{"formula": "iPrOH adsorbed on chlorinated monoclinic HfO2(-111), with 2.3 terminal Cl and 6.9 bridging Cl per nm²", "case": "adsorbed without dissociation, 0.76/nm²", "xc": "rev-vdW-DF2//r²SCAN+rVV10", "remark": "not checked against measurements", "E_slab+ads − E_slab − E_ads,free [eV]": -0.53}
{"formula": "C₂H₄ on CH-precovered Ru(0001) (9.8 CH/nm²)", "case": "surface cell area 1.02 nm²", "xc": "rev-vdW-DF2", "remark": "this method missed its lab check on clean surfaces", "chemisorption or physisorption energy (negative if bound) [eV]": -1.10, "ΔΔE_ads vs. clean surface (positive = weaker binding) [eV]": 0.36}
{"formula": "OH/fluorinated m-ZrO₂(1̄11) (18.0 F nm⁻²)", "case": "adsorbed without dissociation, 0.75/nm²", "xc": "ωB97M-V//r²SCAN+rVV10", "remark": "not checked against measurements; the surface is metastable, as it has a lower form", "E_slab+ads − E_slab − E_ads,free [eV]": -0.69}
{"formula": "AlH2I adsorbed on Al/Rh-terminated RhAl(110)", "xc": "optB88-vdW//rev-vdW-DF2", "remark": "the same calculation in rev-vdW-DF2 missed its lab check; a bond is so stretched that an adsorbate may be little more than its pieces; some starts fell apart, so it may be short-lived", "chemisorption or physisorption energy (negative if bound) [eV]": -3.03, "E_form (ref. Al(s), HI(g), H₂(g)) [eV]": -3.27}
{"formula": "BuSH adsorbed on a free monolayer of MoS2", "case": "adsorbed without dissociation, 0.72/nm²", "xc": "RPBE-D3//r²SCAN+rVV10", "remark": "not checked against measurements", "E_slab+ads − E_slab − E_ads,free [eV]": -0.54}
{"formula": "surface-bound AlBr on aluminum-terminated Al₃Ti(110)", "xc": "rev-vdW-DF2", "remark": "this method missed its lab check", "chemisorption or physisorption energy (negative if bound) [eV]": -2.11, "E_form (ref. Al(s), HBr(g), H₂(g)) [eV]": -1.73}
{"formula": "hydroxylated α-Al₂O₃(0001) (15.3 bridging OH per nm²) with adsorbed C₂F₆", "case": "adsorbed without dissociation, 0.73/nm²", "xc": "RPBE-D3//r²SCAN+rVV10", "remark": "not checked against measurements", "E_slab+ads − E_slab − E_ads,free [eV]": -0.21}
{"formula": "AlMe2Cl adsorbed on amorphous SiO2 with 4.1 F per nm²", "case": "adsorbed without dissociation, 0.69/nm²", "xc": "RPBE-D3//r²SCAN+rVV10", "remark": "not checked against measurements; one small patch, and a learned potential made the glass; counts from the monomer, though the vapour can be largely dimers; the surface is metastable, as it has a lower form; at best metastable, as a reacted form is lower in r2SCAN+rVV10", "E_slab+ads − E_slab − E_ads,free [eV]": -0.48}
{"formula": "MoF₆ on 2×1-reconstructed Si₀.₅Ge₀.₅(100) with both atoms of each dimer capped by one Cl", "case": "adsorbed without dissociation, 0.82/nm²", "xc": "RPBE-D3//r²SCAN+rVV10", "remark": "not checked against measurements; the gap nearly closes, so it's sensitive to the cell and method; one random arrangement of the alloy", "E_slab+ads − E_slab − E_ads,free [eV]": -0.20}
{"formula": "B₂H₆ on the bare InP(110) surface", "case": "adsorbed without dissociation, 0.68/nm²", "xc": "RPBE-D3//r²SCAN+rVV10", "remark": "the same calculation in r2SCAN+rVV10 missed its lab check", "E_slab+ads − E_slab − E_ads,free [eV]": -0.27}
{"formula": "HNEt2 adsorbed on Si(100)-(2×1), with one H on each dimer atom", "case": "coverage 0.85 per nm², intact", "xc": "rev-vdW-DF2//r²SCAN+rVV10", "remark": "not checked against measurements", "E_slab+ads − E_slab − E_ads,free [eV]": -0.37}
{"formula": "SiH₂F₂/NiSi(010) (Ni/Si-terminated, axis convention b < a < c)", "xc": "RPBE//rev-vdW-DF2", "remark": "the same calculation in rev-vdW-DF2 missed its lab check", "chemisorption or physisorption energy (negative if bound) [eV]": -0.21, "formation energy taking HF(g), SiH₄(g) and H₂(g) as reference states [eV]": -2.43}
{"formula": "SiH₂I₂ adsorbed on the amorphous InGaZnO₄ surface carrying 6.9 OH per square nanometre", "case": "adsorbed without dissociation, 0.86/nm²", "xc": "HSE06-D3//r²SCAN+rVV10", "remark": "not checked against measurements; one small patch, and a learned potential made the glass; the surface is metastable, as it has a lower form; at best metastable, as a reacted form is lower in r2SCAN+rVV10", "E_slab+ads − E_slab − E_ads,free [eV]": -1.12}
{"formula": "Al(CH₃)₃/Cu(111) adsorption system", "xc": "optB88-vdW//rev-vdW-DF2", "remark": "the same calculation in rev-vdW-DF2 missed its lab check", "chemisorption or physisorption energy (negative if bound) [eV]": -0.85, "E_form (ref. Al(s), CH₄(g), H₂(g)) [eV]": 0.97}
{"formula": "TaCl₅ on the bare NiAl(110) surface", "case": "adsorbed without dissociation, 1.08/nm²", "xc": "vdW-DF2", "remark": "the same calculation in r2SCAN+rVV10 missed its lab check", "E_slab+ads − E_slab − E_ads,free [eV]": -0.63}
{"formula": "CH₂CCH₂/Ir(111) adsorption system", "xc": "RPBE//rev-vdW-DF2", "remark": "the same calculation in rev-vdW-DF2 missed its lab check", "chemisorption or physisorption energy (negative if bound) [eV]": -1.57, "formation energy (reference species: CH₄(g), H₂(g)) [eV]": 3.27}
{"formula": "Si(OEt)4 adsorbed on bare rutile TiO2(110)", "case": "adsorbed without dissociation, 0.87/nm²", "xc": "rev-vdW-DF2//r²SCAN+rVV10", "remark": "not checked against measurements; depends on the slab's thickness; at best metastable, as a reacted form is lower in r2SCAN+rVV10", "E_slab+ads − E_slab − E_ads,free [eV]": -1.80}
{"formula": "SiMe3(NEt2) adsorbed on β-Si3N4(0001) with 6.0 NH2 and 6.0 NH per nm²", "case": "adsorbed without dissociation, 0.67/nm²", "xc": "r²SCAN+rVV10", "remark": "not checked against measurements", "E_slab+ads − E_slab − E_ads,free [eV]": -0.63}
{"formula": "BH3 adsorbed on TiN(111), with a full layer of NH in the places of the next N", "case": "coverage 1.08 per nm², intact", "xc": "vdW-DF2", "remark": "not checked against measurements; an idealized termination; counts from the monomer, though the vapour can be largely dimers; a bond of the surface opens", "E_slab+ads − E_slab − E_ads,free [eV]": -0.69}
{"formula": "cyclo[CH2CH2CH2CH2CH2] adsorbed on Si-terminated ZrSi2(021) (axes c < a < b)", "xc": "optB88-vdW//rev-vdW-DF2", "remark": "the same calculation in rev-vdW-DF2 missed its lab check", "chemisorption or physisorption energy (negative if bound) [eV]": -0.50, "formation energy (reference species: CH₄(g), H₂(g)) [eV]": 2.98}
{"formula": "AlHI₂* on γ-TiAl(110) with Al termination", "xc": "r²SCAN+rVV10//rev-vdW-DF2", "remark": "the same calculation in rev-vdW-DF2 missed its lab check; the slab's lower magnetic state isn't used", "chemisorption or physisorption energy (negative if bound) [eV]": -2.49, "E_form (ref. Al(s), HI(g), H₂(g)) [eV]": -3.94}
{"formula": "WF₆ adsorbed on the hydroxylated (010) surface of β-Ga₂O₃ bearing 5.8 terminal OH/nm² and 5.8 bridging OH/nm²", "case": "adsorbed without dissociation, 0.73/nm²", "xc": "RPBE-D3//r²SCAN+rVV10", "remark": "not checked against measurements; at best metastable, as a reacted form is lower in r2SCAN+rVV10; a bond of the surface opens", "E_slab+ads − E_slab − E_ads,free [eV]": -0.26}
{"formula": "SiCl₄ on the bare GaSb(110) surface", "case": "adsorbed without dissociation, 0.63/nm²", "xc": "r²SCAN+rVV10", "remark": "this method missed its lab check", "E_slab+ads − E_slab − E_ads,free [eV]": -0.43}
{"formula": "atomic F adsorbed on amorphous Ta2O5 with 4.7 OH per nm²", "case": "coverage 0.79 per nm²", "xc": "ωB97M-V//r²SCAN+rVV10", "remark": "not checked against measurements; one small patch, and a learned potential made the glass; the surface is metastable, as it has a lower form", "E_slab+ads − E_slab − E_ads,free [eV]": -2.07, "adsorption energy using one-half the total energy of free F₂ as the zero [eV]": -1.26}